DFT results

Formula	Space group	Case	observed	Method	Result
rock salt BaO (001) surface	-	thickness t = 8.4 Å	BaO (Fm-3m): electron affinity = 1.3 eV	PW91	CBM depth below vacuum 0.8 eV
NaCl-type InTe (001) surface	-	thickness t = 12.6 Å	-	rVV10	surface energy γ 0.4 J/m²
Ga$_{3}$As$_{2}$Sb (010) surface	Cc	thickness t = 10.7 Å	-	DFT (PBEsol)	mean distance to the closest neighbouring atom 2.469 Å; geometric slab thickness excluding atomic radii 9.107 Å; shortest interatomic distance 2.390 Å
Al$_{2}$GeSiO$_{7}$ (010) surface	Cm	thickness t = 11.8 Å	-	PBE0@PBE	CBM depth below vacuum 3.2 eV